* Ti6AuGa5 [Immm]: DFT-HSE06 (remark: doubtful: it includes the strain energy of another functional's geometry) formation energy per atom -0.5 eV atom⁻¹
* Pb5S3Te2 [R-3m]: DFT (LDA) (remark: doubtful: it includes the strain energy of another functional's geometry) formation energy per atom -0.5 eV atom⁻¹
* ScTa2Ga4 [I4/mmm]: DFT-PBEsol formation energy per atom -0.4 eV atom⁻¹
* In6Ga4AsP5Sb4 [C2]: DFT-PBEsol (remark: doubtful: it relaxed to a cell whose proportions differ from the given one's by over 8%) formation energy per atom -0.1 eV atom⁻¹
* Ru6Co6CuNi3 [Fmm2]: DFT-r2SCAN (remark: doubtful) formation energy per atom 0.1 eV atom⁻¹
* rubidium copper trichloride (RbCuCl3) [I4/mcm]: PBEsol+D3(BJ) (remark: doubtful: it includes the strain energy of another functional's geometry) formation energy per atom -1.3 eV atom⁻¹
* Mg2Cd6TeSSe6 [P1]: AM05 (remark: doubtful: it includes the strain energy of another functional's geometry) formation energy per atom -0.7 eV atom⁻¹
* Zr2Pt2AlBi [I-42d]: optB88-vdW (remark: doubtful: it includes the strain energy of another functional's geometry) formation energy per atom -0.9 eV atom⁻¹
* Nb2Se [C2/m]: DFT-HSE06 (remark: doubtful: it includes the strain energy of another functional's geometry) formation energy per atom -0.7 eV atom⁻¹
* Hf3TaSe8 [P2/m]: rVV10 formation energy per atom -1.1 eV atom⁻¹
* Be3Zn3Si5GeAs12 [P1]: DFT-r2SCAN formation energy per atom -0.3 eV atom⁻¹
* HfTa2Ge2 [P4/mbm]: SCAN+rVV10 formation energy per atom -0.5 eV atom⁻¹